Within GGA-PBEsol, monoclinic Ni4Co2AuIn3 [Pm] ((001) plane strained biaxially by +1.5%) is found to have a magnetization M of 0.4 μB/atom.